Crystal, System, Functional, Remark, Result
β-Si3N4(0001) with 6.0 NH2 and 6.0 NH per nm² after 4.0 NH2 per nm² were exchanged for F, "one impact of a neutral 50 eV Ar atom, incident along the normal, on a line that passes 1.43 Å from F 0.2 Å below the top and 1.64 Å from H 0.8 Å below the top, slab at 0 K", RPBE on r2SCAN geometries, "not checked against measurements; a longer run might end differently; one trajectory, not a mean", "energy of the relaxed slab containing the Ar, plus the ejecta at rest, minus that of the untouched slab and the free projectile 9.12 eV"
hydrogen-terminated silicon (100) in the 2×1 reconstruction (one H at each end of every dimer), "one impact of a neutral 25 eV Ar atom, incident along the normal, on a line that passes 0.35 Å from H 1.4 Å above the top and 0.28 Å from Si at the top, slab at 0 K", PBEsol on r2SCAN geometries, "not checked against measurements; not converged with the k-mesh; one trajectory, not a mean", "net energy change of the relaxed slab plus any departed species at rest, relative to the pristine slab and the free projectile 6.77 eV"
pristine (100) facet of TiN, "one impact of a neutral 50 eV Ar atom, incident along the normal, on a line that passes 1.08 Å from N at the top and 1.12 Å from Ti 0.2 Å below the top, slab at 0 K", PBEsol on r2SCAN geometries, "not checked against measurements; one trajectory, not a mean", "net energy change of the relaxed slab plus any departed species at rest, relative to the pristine slab and the free projectile 4.87 eV"
"amorphous Al2O3 bearing F, in a rearranged configuration", "one impact of a neutral 35 eV Ar atom, incident along the normal, aimed at a point 0.1 Å from the middle of the widest gap between the top atoms, on a line that passes 0.39 Å from Al 1.4 Å below the top and 1.55 Å from O 0.9 Å below the top, slab at 0 K", PBEsol on r2SCAN geometries, "not checked against measurements; one trajectory, not a mean; a learned potential made the glass", "net energy change of the relaxed slab plus any departed species at rest, relative to the pristine slab and the free projectile 4.19 eV"
"fluorinated monoclinic HfO2(-111), with 18.3 F per nm², after 4.6 exchanges per nm² of O for 2 F", "one impact of a neutral 25 eV Ar atom, incident along the normal, aimed at a point 0.1 Å from the highest Hf atom, on a line that passes 1.35 Å from F 1.2 Å above the top and 1.67 Å from F 1.0 Å above the top, slab at 0 K", r2SCAN, "not checked against measurements; one trajectory, not a mean", "net energy change of the relaxed slab plus any departed species at rest, relative to the pristine slab and the free projectile 1.65 eV"
"initially bare Cu(111), after adding 9.1 Cl per nm²", "one impact of a neutral 50 eV Ar atom, incident along the normal, aimed at a point 0.1 Å from the highest atom, which is Cl, on a line that passes 0.11 Å from Cl 1.6 Å above the top and 1.10 Å from Cu 0.4 Å below the top, slab at 0 K", RPBE on r2SCAN geometries, "not checked against measurements; the adsorbed layer starts crowded, so much of this may come from its strain's release; collision chains can meet their periodic images in this cell; a longer run might end differently; one trajectory, not a mean", "net energy change of the relaxed slab plus any departed species at rest, relative to the pristine slab and the free projectile -2.18 eV"
clean Si0.5Ge0.5(100)-p(2×2) surface with buckled dimers, "one impact of a neutral 25 eV Ar atom, incident along the normal, aimed at a point 0.1 Å from the middle of the widest gap between the top atoms, on a line that passes 0.51 Å from Ge 2.9 Å below the top and 1.52 Å from Ge 4.3 Å below the top, slab at 0 K", r2SCAN, "not checked against measurements; one trajectory, not a mean; too near zero to tell its sign", "net energy change of the relaxed slab plus any departed species at rest, relative to the pristine slab and the free projectile 0.05 eV"
bare W(100), "one impact of a neutral 25 eV He atom, incident along the normal, on a line that passes 1.86 Å from W at the top and 1.99 Å from W at the top, slab at 0 K", PBEsol on r2SCAN geometries, "not checked against measurements; one trajectory, not a mean", "energy of the relaxed slab containing the He, plus the ejecta at rest, minus that of the untouched slab and the free projectile 5.83 eV"